DFT results

## BiCSbY4 (space group Cmcm)
r2SCAN+SOC results
remark: doubtful: it includes the strain energy of another functional's geometry
ΔHf: -0.92 eV per atom

## pyrite-type O2Sn
DFT-r2SCAN results
ΔHf: -1.81 eV per atom
measured: O2Sn (tetragonal, P42/mnm): formation enthalpy = -577.63 kJ/mol, or -1.9956 eV/atom (298 K)

## Al2GaLi3O6 (space group Cm)
r2SCAN+D3(BJ) results
remark: doubtful: it includes the strain energy of another functional's geometry
ΔHf: -2.49 eV per atom

## Sc3InSi4O14 (space group R-3m)
SevenNet-0 (machine-learned potential) results
ΔHf: -2.87 eV per atom

## NbNi2 (space group P63/mmc)
DFT-r2SCAN results
remark: doubtful: it includes the strain energy of another functional's geometry
ΔHf: -0.18 eV per atom

## Y3PtPd2In3 (space group P-62m)
DFT-r2SCAN results
ΔHf: -0.97 eV per atom

## Ca2O5W (space group C2)
WC results
remark: doubtful: it includes the strain energy of another functional's geometry
ΔHf: -2.77 eV per atom

## F6NbPb (space group Fm-3m)
DFT-r2SCAN results
ΔHf: -2.91 eV per atom

## Al2Ga2N3P (space group Pm)
DFT-r2SCAN results
ΔHf: -0.82 eV per atom

## RuSiZn2 (space group P63/mmc)
PET-OMat-S (machine-learned potential) results
ΔHf: -0.25 eV per atom

## InLu2N5Sc2 (space group C2)
MACE-MPA-0 (machine-learned potential) results
ΔHf: -1.52 eV per atom

## Au2CuMg3Y3 (space group P-62m)
PET-OMAD-S (machine-learned potential) results
ΔHf: -0.54 eV per atom